Simulation summary

Formula	Space group	Case	Functional	Result
monoclinic CsGe6Nb24Te24	P2/m, No. 10	-	r²SCAN+rVV10	density 6.56 g/cm³; energy above competing phases -1 meV/atom; cohesive energy 5.13 eV/atom; states at Fermi level 0.12 per eV per atom
orthorhombic cadmium hafnate (CdHfO3)	Pnma, No. 62	-	a fit to the RPA's screening (on r²SCAN's bands)	inverse range of the screening 1.45 Å⁻¹
monoclinic CoGaInO4	P2/m, No. 10	(001) surface plane	r²SCAN	ionization energy 5.26 eV
hexagonal AsSSc2	P63/mmc, No. 194	-	r²SCAN	formation energy -1.84 eV/atom
hexagonal OSb3Zr5	P63/mcm, No. 193	-	r²SCAN	shear modulus 55.8 GPa; Young's modulus 147 GPa
Li2TiN2	P-3m1	-	r²SCAN+D4	shear modulus 131 GPa; Young's modulus 301 GPa
trigonal thorium ditelluride (ThTe2)	P-3m1, No. 164	-	r²SCAN+U+rVV10	density 6.74 g/cm³; energy above competing phases 79 meV/atom
Ca3MgO	Pm-3m	-	r²SCAN	shear modulus 25 GPa; Young's modulus 63 GPa
tetragonal LaO4TiTl	P4/nmm, No. 129	-	r²SCAN+rVV10	formation energy -3.04 eV/atom
Pt2NiGa	I4/mmm	-	r²SCAN	bulk modulus 217 GPa
orthorhombic AsSb2Sr5	Pnma, No. 62	-	r²SCAN+rVV10	elongation of the equilibrium shape 1.11; flatness of the equilibrium shape 1.05; share of the equilibrium shape on its main form of face 22 %; mean surface energy of the equilibrium shape 0.70 J/m²; formation energy of a 5 nm particle -1.081 eV per atom; sphericity of the equilibrium shape 0.96
Ca3Al2P4	C2/c	-	r²SCAN	formation energy -1.19 eV/atom